First-principles data

AlIn3Sb4 at +0.7% strain by VASP (HSE06, coarse mesh) => log10 of the direct electron Auger coefficient Cn -29.11 cm⁶/s, base-10 logarithm of the direct hole Auger coefficient -29.46 cm⁶/s, height of the lowest X or L valley 0.397 eV
GaIn3As4 at a strain of −1.15% by golden rule with model ε(q) on k·p from HSE with spin-orbit coupling, exact exchange interpolated by composition => log10 of the direct electron Auger coefficient Cn -28.22 cm⁶/s